[LAK ΔSCF on r²SCAN geometries] amorphous In-Ga-Zn oxide (In:Ga:Zn = 3:2:1), In atom (with a share of the trapped electrons; neighbours O at 2.09, 2.13 and 2.20 Å; nearest metal In at 2.93 Å; 4.35 Å from the defect) at an O vacancy holding one H (charge -1; as H on metal; the missing O was bonded to 2 In and 1 Ga; nearest metals Ga at 1.9 Å, In at 2.3 Å, In at 2.3 Å, In at 3.3 Å and In at 3.5 Å) (remark: not checked against measurements; a learned potential made the glass; it may ionize in a larger cell; metals trap two of the electrons, and in HSE06 such forms are almost never as stable as charge +1; without the cell's charged background, about 0.2 eV higher per unit of positive charge): In 3d chemical shift in binding energy, referenced to the average of all In sites in the defect-free film = -0.84 eV